Computed values

Within LDA, the yttrium scandium aluminum oxide Y₂ScAlO₆ (space group #146) (remark: doubtful: it includes the strain energy of another functional's geometry) is found to have an energy of mixing from YAlO3 and YScO3 in the R-3 structure of 12.54 meV/atom.